Crystal & Space group & Case & Theory & Result & experimental value \\
\hline
rhombohedral Hg$_{2}$Pb$_{3}$SeTe$_{4}$ & R$\bar{3}$m, rhombohedral & - & MACE-MPA-0 (machine-learned potential) & second-order elastic constant C$_{11}$ 39.96 GPa; second-order elastic constant C$_{12}$ 50.30 GPa; second-order elastic constant C$_{13}$ 32.09 GPa; second-order elastic constant C$_{33}$ 58.72 GPa; second-order elastic constant C$_{44}$ -14.42 GPa & - \\
tetragonal Hf$_{2}$Si & I4/mcm, tetragonal & +2% uniaxial deformation along [110] & M06-SX & volume per atom 18.7 Å3/atom & - \\
rhombohedral ZnMg$_{3}$S$_{3}$Te & R3m, rhombohedral & - & PBEsol+U & m$_{e}$* 0.26 m_e & - \\
bct Si & I4/mmm, tetragonal & - & SCAN0 & computed band gap 1.50 eV & Si (diamond-type): band gap 1.1 eV (indirect) \\
Ti8Mo2NiPt & I4/mmm & - & r²SCAN & volume per atom 15.7 Å3/atom & - \\
rhombohedral Zn$_{2}$CdMg$_{2}$Se$_{5}$ & R3m, rhombohedral & +1.5% equibiaxial strain in (0001) & GW (G₀W₀@r2SCAN) & computed minimum direct band gap 2.426 eV & - \\
BaCrNiAs2 & I-4m2 & - & PBEsol & polycrystalline transverse sound velocity 2.514 km s⁻¹; Debye temperature (elastic) 307.3 K & - \\
Ca3AsFBr2 & P4/mmm & - & TM & E$_{f}$ -2.12 eV/atom & - \\